Within rev-vdW-DF2//r²SCAN+rVV10, the removal of one surface atom as GeCl(g) on (2×1) Ge(100) with H on every dimer atom, one each, after 1.6 nm⁻² of the H is displaced by Cl (1.28 nm² slab cell) (remark: not checked against measurements; an upper bound) is found to have a lowest-energy removal cost among the sites examined, any ligands taken off the surface of 4.42 eV.
Within r²SCAN on HSE06 geometries, Ta incorporated on the Zr sublattice adjacent to Al incorporated on the Zr sublattice in baddeleyite (zirconia) (charge -1, spin 1/2, about C1 symmetry, nucleus: O with 3 Zr at 2.14 to 2.26 Å and 1 Ta at 2.21 Å, 2.21 Å from the atom with the most spin) (remark: in a test radical the isotropic part was over 25% off the all-electron value) is found to have an isotropic ¹⁷O hyperfine constant A_iso of 0.10 MHz and an axial component of the ¹⁷O hyperfine tensor, (A∥ − A_iso)/2 of -2.12 MHz.
The reaction Hf(OCH3)2* + F* + CH3OH(g) → Hf(OCH3)3* + HF(g) at the added Hf atom (originally bonded to 6 F) on HfF₄(100) + 1 HfF₄ unit (1.52 nm² slab cell) was studied in rev-vdW-DF2//r²SCAN+rVV10 (remark: not checked against measurements), where its ligand-uptake reaction energy equals 0.02 eV.
Within r²SCAN + T-matrix and Boltzmann transport, C incorporated on the N sublattice in wurtzite aluminum nitride (q = +5, C relaxed off-site to a vacancy–interstitial-like geometry, no electron–phonon scattering, defect density 1e20 cm⁻³) (remark: this method missed its lab check on dopants that give free carriers) is found to have an average phonon-defect scattering rate at 2 THz due to the mass difference only of 0.00060 ns⁻¹, an average phonon-defect scattering rate at 3 THz due to the mass difference only of 0.0030 ns⁻¹, an average phonon-defect scattering rate at 4 THz due to the mass difference only of 0.0094 ns⁻¹, an average phonon-defect scattering rate at 6 THz due to the mass difference only of 0.051 ns⁻¹, an average phonon-defect scattering rate at 8 THz due to the mass difference only of 0.25 ns⁻¹ and an average phonon-defect scattering rate at 12 THz due to the mass difference only of 0.16 ns⁻¹.
The band of the C-H stretch of CH3 bonded to N (mixed with the antisymmetric C-H stretch of CH3 bonded to N; the 2nd highest in wavenumber of 4 such; 2 modes per cell) at the reacting site after the step Hf(NMe2)4 → Hf(NMe2)3* + NMe2* on Ru(0001) with 0.25 ML of O in hcp hollows, (2×2) (1.0 nm² per periodic cell) was studied in r²SCAN+rVV10 (remark: such values missed their lab check in r2SCAN+rVV10; the product may have lower forms), where its harmonic frequency ω of the band's lowest-frequency mode equals 2948 cm⁻¹ and its harmonic vibrational frequency of the band's highest mode equals 2955 cm⁻¹.
The N vacancy adjacent to Hf incorporated on the Si sublattice in β-silicon nitride (N site with 3 Si ligands, mean bond length 1.74 Å, net spin moment 1 μB when the charge is -2 and 0 μB when it is -3) was studied in r²SCAN (remark: such values missed their lab check), where its emission FWHM at 0 K for hole capture in charge state -3 equals 0.61 eV.
Ca in solid solution in trigonal Nb₂N (diniobium nitride) (P3̄1m) (chemical-potential range limited by precipitation of the pure elements or by vacancies forming spontaneously, without other compounds as competing phases) was studied in PBEsol on r²SCAN geometries (remark: the same calculation in r2SCAN missed its lab check), where its activation energy for Nb-vacancy-mediated diffusion at equilibrium under Nb-rich conditions, referenced to the most stable site equals 6.46 eV and its equilibrium E_a for Nb-vacancy-assisted diffusion from the ground-state site, N-rich equals 4.85 eV.
The reaction O-AlMe(OiPr)* + N2O → O-Al(OMe)(OiPr)* + N2 (oxidant's insertion; following O-H* + AlMe2(OiPr) → O-AlMe(OiPr)* + CH4; the grafted Al is bonded to one O and one OH of the surface) on hydroxylated α-Al₂O₃(0001) slab carrying 15.3 bridging OH groups per square nanometre (A_cell = 1.37 nm²) was studied in r²SCAN+rVV10, where its ΔZPE (adsorbed reactants → transition state) equals -0.06 eV, its zero-point correction to E_TS − E(separated reactants) equals -0.04 eV, its ZPE correction to the pre-reaction adsorption energy equals 0.01 eV and its reaction zero-point energy change ΔZPE (infinitely separated reactants to infinitely separated products) equals 0.02 eV.
Within r²SCAN on HSE06 geometries, a substitutional S atom adjacent to a substitutional N atom in diamond cubic silicon (charge 0, spin 1/2, about C3v symmetry, nucleus: Si with 1 S at 2.31 Å and 3 Si at 2.33 to 2.35 Å, with the most spin, mean of 3 alike) (remark: the cell is far too small for this state; sensitive to the k-mesh) is found to have a spin density integrated over the atom's Voronoi cell of 0.063 electrons.
Within r²SCAN, interstitial H in cubic Y2O3 (Ia-3) (net spin 0 μB at charge +1 and 1 μB at charge 0) (remark: one charge is never the lowest (negative U); from an extrapolated curve; such barriers missed their lab check, and real ones can be far lower) is found to have an electron capture barrier E_b (classical, CCD, initial charge state q = +1) of 0.14 eV and an electron capture barrier from Marcus theory (initial charge state +1) of 0.15 eV.
Within RPBE//rev-vdW-DF2, the decomposition of surface-bound CH₃OH to surface-bound CH₃O and H on Mo(321) with 2.7 coadsorbed CH₂CHCH₂ per nm² (slab cell with a surface area of 1.11 nm²) is found to have a change in apparent activation energy relative to the clean surface, both measured from the gas phase of 0.27 eV.
Within LAK on r²SCAN geometries, an O atom (bonded to 1 In and 2 Ga; 2.43 Å from the defect) at an O vacancy (charge +2; the missing O was bonded to 3 Ga; nearest metals Ga at 1.7 Å, Ga at 2.1 Å, Ga at 2.2 Å, Ga at 2.5 Å and Ga at 3.3 Å) in non-crystalline In-Ga oxide of metal composition In:Ga = 1:5 (remark: such values missed their lab check; a learned potential made the glass) is found to have a ¹⁷O quadrupole coupling C_Q (eQV_zz/h) of 3.80 MHz.
Within r²SCAN, an In atom (bonded to 6 O; 2.76 Å from the defect) at an O vacancy (charge +2; the missing O was bonded to 2 In and 1 Zn; nearest metals Zn at 2.1 Å, In at 2.4 Å, In at 2.8 Å, Zn at 3.1 Å and Zn at 3.1 Å) in amorphous In-Ga-Zn-O (In:Ga:Zn = 2:1:3) (remark: such values missed their lab check, which had only other elements; a learned potential made the glass; includes a lasting rearrangement of the glass) is found to have a QCC C_Q for In-115 of 332 MHz and an EFG asymmetry parameter η of 0.30.
Within rev-vdW-DF2, an ordered monolayer of the carboxylic acid C12H24O3 (R-COOH → RCOO* + ½ H2, R = 11-hydroxyundecyl) on Co(0001) (clean surface) (Γ = 4.76 molecules nm⁻², 1/cell) (remark: not checked against measurements; uncertain by about 0.2 μB) is found to have a FM slab spin moment difference, coated minus uncoated of 0.0 μB per molecule.
Within LAK on r²SCAN geometries, a Ga atom (neighbours O at 1.83, 1.85 and 1.87 Å; H at 1.55 Å; nearest metal Ga at 3.08 Å; 1.55 Å from the defect) at an O vacancy holding one H (charge -1; as H on metal; the missing O was bonded to 3 Ga and 1 Zn; nearest metals Ga at 1.6 Å, Ga at 1.7 Å, Ga at 2.3 Å, Zn at 2.6 Å and Ga at 3.4 Å) in non-crystalline Ga-Zn oxide of metal composition Ga:Zn = 5:1 (remark: such values missed their lab check; a learned potential made the glass; metals trap two of the electrons) is found to have a gallium-71 quadrupolar coupling C_Q of -22.1 MHz and an EFG asymmetry parameter η of 0.41.
An O atom (bonded to 2 In and 1 Zn at 1.89 to 2.12 Å) in amorphous In-Ga-Zn-O (In:Ga:Zn = 1:4:1) (no defects, quench #5) was studied in r²SCAN with semicore states (remark: such values missed their lab check; a learned potential made the glass), where its ¹⁷O quadrupole coupling C_Q (eQV_zz/h) equals 4.84 MHz.
Within PBEsol, the Ti vacancy adjacent to Ni incorporated on the Ti sublattice in osbornite (titanium nitride) (lowest-energy structure on the migration pathway) (remark: not checked against measurements) is found to have a lowest eigenvalue of the elastic dipole tensor (positive for lattice expansion) of -7.7 eV, a median of the three elastic dipole tensor eigenvalues (positive when the crystal tends to expand) of -4.4 eV and a largest principal value of the elastic dipole tensor (positive for lattice expansion) of -2.3 eV.
Within r²SCAN molecular dynamics, the recoil ejection of Si from the surface of amorphous SiO2 with 1.4 free OH per nm² (kick along the outward normal to the Si atom, which has 4 Si-O bonds to the surface and lies 1.27 Å below the highest atom, 1.45 nm² cell at 0 K, one trajectory after a recoil of 23.43 eV) (remark: a learned potential made the glass) is found to have an elevation of Si relative to its starting height at an elapsed time of 4.35 fs of 0.54 angstrom, an elevation of Si relative to its starting height at an elapsed time of 9.1 fs of 1.07 angstrom, an elevation of Si relative to its starting height at an elapsed time of 13.36 fs of 1.52 angstrom, an elevation of Si relative to its starting height at an elapsed time of 19.13 fs of 2.05 angstrom, an elevation of Si relative to its starting height at an elapsed time of 25.94 fs of 2.58 angstrom and an elevation of Si relative to its starting height at an elapsed time of 32.88 fs of 3.01 angstrom.
Within HSE06, the nitrogen vacancy with an added chlorine atom near the interface of SiO₂ deposited on the polar faces of GaN (SiO₂/GaN interface 1, gallium-polar (0001) orientation of the GaN, 1.3 Å into the GaN) (remark: one site in one model; shallow levels aren't counted) is found to have a most stable defect charge state with the Fermi energy at the valence-band maximum of GaN of 2 e and a q (E_F at GaN CBM) of 0.00 e.
Within r²SCAN+rVV10, wurtzite AlN with Ca on 16.7% of the cation sites and Si on 16.7% of the cation sites ((0001) film at +3% biaxial strain, one quasi-random Al32Ca8Si8N48 cell) is found to have a mean bond distance of Si to its bonded neighbours of 1.788 angstrom.
Within HSE06 on r²SCAN geometries, an In atom (bonded to 6 O and 1 H; to 6 O without the defect; 1.89 Å from the defect) at an O vacancy holding one H (charge -1; as H on metal; the missing O was bonded to 2 In and 1 Ga; nearest metals Ga at 1.9 Å, In at 2.1 Å, In at 2.3 Å, In at 3.2 Å and Ga at 3.3 Å) in non-crystalline In-Ga oxide of metal composition In:Ga = 2:1 (remark: such values missed their lab check, which had only other elements; a learned potential made the glass; metals trap two of the electrons, and in HSE06 such forms are almost never as stable as charge +1) is found to have a QCC C_Q for In-115 of 191 MHz.
Within HSE06, Si incorporated on the Ga sublattice adjacent to O incorporated on the P sublattice in zinc blende gallium phosphide (F4̄3m) (charge -1, spin 1/2, about C1 symmetry, nucleus: O with 1 Si at 1.60 Å and 1 Ga at 1.94 Å, part of the defect, 2.87 Å from the atom with the most spin) (remark: this charge is never the stable one; rough, as it's sensitive to the k-mesh) is found to have a ¹⁷O principal hyperfine coupling constant (smallest in magnitude) of -4.51 MHz, an intermediate-magnitude principal value of the ¹⁷O hyperfine tensor of -5.61 MHz, a principal component of A(¹⁷O) with the largest absolute value of -14.2 MHz and an A_iso^core(¹⁷O) of 2.74 MHz.
a proton bound to O at the head-to-tail 90° domain wall on (011) in polar orthorhombic (Pca21) Hf0.5Zr0.5O2 (a twin that exchanges b and c, by the operation (a,c,b), cations ordered in planes that alternate along a, charge +1, defect at (0.25, 0.75, 0.75) of the non-polar parent's cell, 3-fold O site, one defect per 75 Å² of wall, wall moving with oxygen staying in its cation tetrahedron) was studied in HSE06 on r²SCAN+rVV10 geometries (remark: not checked against measurements; the periodic cell distorts the wall's potential step; the wall slides freely from some places; uncorrected for its images' field, which can attract the wall), where its overall migration barrier of the domain wall past the defect in the easier direction equals 0.399 eV and its largest overall uphill energy for the domain wall to get past the defect, harder of the two directions equals 0.601 eV.
Be incorporated on the Si sublattice in cubic CoSi₂ (cobalt disilicide) (Fm3̄m) (chemical-potential range limited by precipitation of the pure elements or by vacancies forming spontaneously, without other compounds as competing phases) was studied in optB86b-vdW on r²SCAN geometries (remark: not checked against measurements), where its Be impurity formation energy in the Co-rich limit, referenced to bulk Be equals 0.27 eV and its Be impurity formation energy in the Si-rich limit, referenced to bulk Be equals 0.94 eV.
An O atom (neighbours Ga at 1.89 Å (which has 4 O), Zn at 1.92 Å (4 O), Zn at 2.04 Å (4 O); 3.27 Å from the defect) at interstitial H (charge -1; as H on metal; nearest metals In at 1.8 Å, In at 1.9 Å, Zn at 2.7 Å, Zn at 3.4 Å and In at 3.4 Å) in amorphous In-Ga-Zn-O (In:Ga:Zn = 5:1:3) was studied in LAK ΔSCF on r²SCAN geometries (remark: not checked against measurements; a learned potential made the glass; usually not the lowest form at this charge; includes a lasting rearrangement of the glass; without the cell's charged background, about 0.2 eV higher per unit of positive charge), where its ΔE_B(O 1s) with respect to the pristine-film O average equals 0.15 eV.
the oxygen vacancy with an added hydrogen atom near the interface of Al₂O₃ deposited on GaN(0001) (GaN(0001)/a-Al₂O₃, Ga face, interface 1, distance 4.8 Å into a-Al₂O₃) was studied in HISS (remark: one site in one model; one charge is only metastable; the glass itself may hold the carrier; the same calculation in HSE06 missed its lab check), where its energy of the +1/0 transition level relative to the valence-band edge of GaN equals 4.38 eV.
One P atom captured by the Mo monovacancy in orthorhombic MoN (molybdenum mononitride) (Pnma) (P coordinated by 3 N) was studied in PBEsol on rescaled r²SCAN geometries (remark: not checked against measurements; the small cell strains the interstitial, raising its energy), where its E_b of interstitial P to the vacancy (no ZPE, E_b > 0 for attraction) equals 2.42 eV and its P–vacancy binding energy (relative to interstitial P, positive for attraction, with r2SCAN ZPE correction) equals 2.44 eV.
a shorted capacitor of wurtzite Al0.86B0.14N (0001) between Rh(111) electrodes (8 cation planes thick, ordered alloy with zigzag chains of the rarer cation, fcc Rh strained to fit the film, abrupt single-domain model) was studied in r²SCAN+rVV10 (remark: not checked against measurements), where its lowest eigenvalue of the in-plane strain tensor of the electrode matched to the film (tension positive) equals -0.5 % and its principal strain ε_max of the electrode constrained to the film lattice (negative if compressive) equals -0.2 %.
Al on Si's site next to P on Si's site in ZrSiO4 (I41/amd) (charge +1, spin 1/2, about Cs symmetry, nucleus: Zr with 8 O at 2.07 to 2.30 Å, 2.23 Å from the atom with the most spin) was studied in HSE06 (remark: the isotropic part is numerically unsure by about 3 MHz; the isotropic part lacks core polarization), where its isotropic hyperfine parameter a for zirconium-91 equals 8.36 MHz.
Within HSE06 on r²SCAN geometries, an O atom (bonded to 2 In and 1 Ga; to 1 In, 1 Ga and 1 Zn without the defect; 3.27 Å from the defect) at interstitial H (charge -1; as a hydroxyl; nearest metals Ga at 2.3 Å, In at 2.6 Å, In at 2.8 Å, In at 2.8 Å and Ga at 3.0 Å) in amorphous In-Ga-Zn oxide (In:Ga:Zn = 3:1:2) (remark: such values missed their lab check; a learned potential made the glass; it may ionize in a larger cell; metals trap two of the electrons, and in HSE06 such forms are almost never as stable as charge +1) is found to have a ¹⁷O quadrupole coupling C_Q (eQV_zz/h) of 5.58 MHz.
An In atom (bonded to 5 O; 2.51 Å from the defect) at an O vacancy with one H 4.2 Å away (charge +1; as H on metal; the missing O was bonded to 3 In and 1 Zn; the metals nearest to the vacant site are In at 2.0 Å, In at 2.3 Å, In at 2.5 Å, Zn at 2.6 Å and Zn at 2.6 Å) in amorphous In-Zn oxide (In:Zn = 1:1) was studied in HSE06 on r²SCAN geometries (remark: such values missed their lab check, which had only other elements; a learned potential made the glass), where its QCC C_Q for In-115 equals 207 MHz.
Within PBEsol, cubic BAs (boron arsenide) (F4̄3m) ((111)[11̄0] shear loading, all other σ_ij = 0) is found to have a true stress in shear at 1.4% strain of 1.62 GPa, a true stress in shear at 3.5% strain of 4.01 GPa, a true stress in shear at 7% strain of 7.89 GPa, a true stress in shear at 10.5% strain of 11.4 GPa, a true stress in shear at 14% strain of 14.2 GPa and a true stress in shear at 17.5% strain of 16.4 GPa.